First-principles data

a single Cu adatom on a 1-ML pseudomorphic Ni overlayer on Ru(0001) was studied in transition-state theory on r²SCAN+rVV10 with PBEsol's prefactor (remark: not checked against measurements; the added element's arrangement is assumed; only a scale, as the barrier is under 3 kT), where its adatom hop rate per path along the easy diffusion direction at 100 °C equals 1.6e+11 s⁻¹, its adatom hop rate per path along the easy diffusion direction at 250 °C equals 3.4e+11 s⁻¹ and its adatom hop rate per path along the easy diffusion direction at 400 °C equals 5e+11 s⁻¹.

Within transition-state theory on RPBE with PBEsol's prefactor, an isolated Mo adatom on Mo(110) with 0.25 ML of Mn substituted into the surface layer (remark: not checked against measurements; the added element's arrangement is assumed) is found to have an adatom hop rate per path along the easy diffusion direction at 25 °C of 3.6 s⁻¹, an adatom hop rate per path along the easy diffusion direction at 100 °C of 840 s⁻¹, an adatom hop rate per path along the easy diffusion direction at 250 °C of 420000 s⁻¹ and an adatom hop rate per path along the easy diffusion direction at 400 °C of 1.3e+07 s⁻¹.

a single Ru adatom on two layers of pseudomorphic Ni on Cu(111) was studied in transition-state theory on r²SCAN+rVV10 with PBEsol's prefactor (remark: not checked against measurements; the added element's arrangement is assumed), where its adatom hop rate per path along the easy diffusion direction at 25 °C equals 5.4e+10 s⁻¹ and its adatom hop rate per path along the easy diffusion direction at 100 °C equals 1.2e+11 s⁻¹.

Within transition-state theory on RPBE with r²SCAN+rVV10's prefactor, a single molybdenum adatom on Ta(110) whose surface layer is a quarter Mg (remark: not checked against measurements; the adatom is metastable, as it's lower once it enters or rearranges the surface; the added element's arrangement is assumed) is found to have an adatom hop rate per path along the easy diffusion direction at 25 °C of 1e-15 s⁻¹, an adatom hop rate per path along the easy diffusion direction at 100 °C of 4.1e-10 s⁻¹, an adatom hop rate per path along the easy diffusion direction at 250 °C of 0.0010 s⁻¹ and an adatom hop rate per path along the easy diffusion direction at 400 °C of 3.6 s⁻¹.

a single Mo adatom on W(110) with Mo in a quarter of its top layer was studied in transition-state theory on RPBE with r²SCAN+rVV10's prefactor (remark: not checked against measurements; the added element's arrangement is assumed), where its adatom hop rate per path along the easy diffusion direction at 25 °C equals 0.24 s⁻¹, its adatom hop rate per path along the easy diffusion direction at 100 °C equals 95 s⁻¹, its adatom hop rate per path along the easy diffusion direction at 250 °C equals 89000 s⁻¹ and its adatom hop rate per path along the easy diffusion direction at 400 °C equals 3.9e+06 s⁻¹.